Computed values

We ran rev-vdW-DF2 on SiH₂F₂ on a NiSi(010) surface terminated by both Ni and Si atoms (indexed with b < a < c) and found that its closest Si(ads)–Ni(surf) contact is 2.25 angstrom, its closest H(ads)–Ni(surf) contact is 1.60 angstrom, its largest F-Si bond length inside the adsorbate is 1.61 angstrom and its largest Si-H bond length inside the adsorbate is 1.70 angstrom.